DFT results

## 3C-CSi, tantalum substituting for silicon (TaSi), charge +1, no free-carrier scattering
r2SCAN + T-matrix and Boltzmann transport results
remark: this method missed its lab check on dopants that give free carriers; the defect's scattering is probably a little low
number density of defects degrading the 300 K lattice thermal conductivity by 10%: 1.2e+18 cm⁻³
number density of defects degrading the 300 K lattice thermal conductivity by 50%: 3.6e+19 cm⁻³